First-principles data

| Formula | Symmetry | System | Theory | G-modulus [GPa] | Tensile modulus [GPa] |
|---|---|---|---|---|---|
| Pd3S4 (palladium sulfide) | Fd-3m | - | r2SCAN meta-GGA | 28 | 79 |
| Mn2Co2Al3 intermetallic | I4/mmm | - | r2SCAN meta-GGA | 108 | 250 |
| MnTi2Se6 (manganese titanium selenide) | P-31m | - | r2SCAN+rVV10 | 20 | 50 |
| LuFe2CrO6 (lutetium iron chromium oxide) | R3 | - | r2SCAN+U | 83 | 218 |
| FeIr2Cu intermetallic | R-3m | - | r2SCAN meta-GGA | 116 | 302 |
| Ca4MgCo | F-43m | - | GGA-PBEsol | 15 | 38 |
| orthorhombic CuGeO3 | Pmma | - | r2SCAN+U | 30 | 76 |
| VCrRh2 intermetallic | I4/mmm | - | r2SCAN meta-GGA | 90 | 235 |
| MnFe2IrB2 (manganese iron iridium boride) | I41md | - | r2SCAN meta-GGA | 133 | 324 |
| WFeB (tungsten iron boride) | Pnma | nonmagnetic calculation | r2SCAN meta-GGA | 177 | 455 |
| CoMnF6 | P2/c | - | r2SCAN+U | 34 | 74 |
| Ti3MoFe4 intermetallic | Im-3m | - | r2SCAN meta-GGA | 69 | 175 |